DFT (r2SCAN) gives CeScSi-type GdTiGe a centroid of the Gd-projected phonon DOS of 104 cm-1, a centroid of the Ti-projected phonon DOS of 194 cm-1 and a centroid of the Ge-projected phonon DOS of 161 cm-1.

DFT (r2SCAN) gives Ba₂SrSeO₆ [Fm-3m] a centroid of the Ba-projected phonon DOS of 95 cm-1, a centroid of the Sr-projected phonon DOS of 178 cm-1, a centroid of the Se-projected phonon DOS of 324 cm-1 and a centroid of the O-projected phonon DOS of 406 cm-1.

r2SCAN+rVV10 predicts that AgIn₄AlTe₈ [P-42m] has a centroid of the Ag-projected phonon DOS of 79 cm-1, a centroid of the In-projected phonon DOS of 114 cm-1, a centroid of the Al-projected phonon DOS of 271 cm-1 and a centroid of the Te-projected phonon DOS of 102 cm-1.

DFT (r2SCAN) gives CaZr(AsO₄)₂ [I-4m2] a centroid of the Ca-projected phonon DOS of 268 cm-1, a centroid of the Zr-projected phonon DOS of 209 cm-1, a centroid of the As-projected phonon DOS of 338 cm-1 and a centroid of the O-projected phonon DOS of 464 cm-1.

DFT (r2SCAN) predicts that Pr(HCO₂)₃ [R3m] has a centroid of the Pr-projected phonon DOS of 141 cm-1, a centroid of the H-projected phonon DOS of 1660 cm-1, a centroid of the C-projected phonon DOS of 912 cm-1 and a centroid of the O-projected phonon DOS of 480 cm-1.

r2SCAN+rVV10 gives LaCuTe₂ [P2/m] a centroid of the La-projected phonon DOS of 106 cm-1, a centroid of the Cu-projected phonon DOS of 110 cm-1 and a centroid of the Te-projected phonon DOS of 104 cm-1.

DFT (r2SCAN) gives NaBa₃BiO₆ [R-3c] a centroid of the Na-projected phonon DOS of 194 cm-1, a centroid of the Ba-projected phonon DOS of 105 cm-1, a centroid of the Bi-projected phonon DOS of 158 cm-1 and a centroid of the O-projected phonon DOS of 329 cm-1.

r2SCAN+rVV10 predicts that AgBi₂F₁₂ [P-1] has a centroid of the Ag-projected phonon DOS of 150 cm-1, a centroid of the Bi-projected phonon DOS of 146 cm-1 and a centroid of the F-projected phonon DOS of 285 cm-1.

DFT (r2SCAN) predicts that orthorhombic Y₂TiO₅ [Pnma] has a centroid of the Y-projected phonon DOS of 186 cm-1, a centroid of the Ti-projected phonon DOS of 371 cm-1 and a centroid of the O-projected phonon DOS of 425 cm-1.

r2SCAN+rVV10 gives Ta₂Te₃ [C2/m] a centroid of the Ta-projected phonon DOS of 124 cm-1 and a centroid of the Te-projected phonon DOS of 128 cm-1.

DFT (r2SCAN) gives Zr5AgSn3 [P63/mcm] a centroid of the Zr-projected phonon DOS of 148 cm-1, a centroid of the Ag-projected phonon DOS of 92 cm-1 and a centroid of the Sn-projected phonon DOS of 131 cm-1.

DFT (r2SCAN) predicts that MgTiRhGa [F-43m] has a centroid of the Mg-projected phonon DOS of 286 cm-1, a centroid of the Ti-projected phonon DOS of 235 cm-1, a centroid of the Rh-projected phonon DOS of 141 cm-1 and a centroid of the Ga-projected phonon DOS of 165 cm-1.

r2SCAN+rVV10 predicts that LuOBr [P4/nmm] has a centroid of the Lu-projected phonon DOS of 132 cm-1, a centroid of the O-projected phonon DOS of 482 cm-1 and a centroid of the Br-projected phonon DOS of 101 cm-1.

r2SCAN+rVV10 gives BaYCuTe₂Se [Cmcm] a centroid of the Ba-projected phonon DOS of 82 cm-1, a centroid of the Y-projected phonon DOS of 135 cm-1, a centroid of the Cu-projected phonon DOS of 100 cm-1, a centroid of the Te-projected phonon DOS of 104 cm-1 and a centroid of the Se-projected phonon DOS of 139 cm-1.

r2SCAN+rVV10 gives Cs3RbCl4 [Cmmm] a centroid of the Cs-projected phonon DOS of 57 cm-1, a centroid of the Rb-projected phonon DOS of 68 cm-1 and a centroid of the Cl-projected phonon DOS of 111 cm-1.

DFT (r2SCAN) gives Y6NiSi2S14 [P3] a centroid of the Y-projected phonon DOS of 137 cm-1, a centroid of the Ni-projected phonon DOS of 144 cm-1, a centroid of the Si-projected phonon DOS of 400 cm-1 and a centroid of the S-projected phonon DOS of 249 cm-1.